Within DFT-HSE06, Va<sub>W</sub><sup>0</sup> in SrW<sub>2</sub>O<sub>6</sub> (C2/m) (calculated in a cell of 27 atoms) is found to have an average outward displacement of the defect's nearest neighbors of 0.143 angstrom and a displacement d<sub>max</sub> of the most displaced host atom of 0.421 angstrom.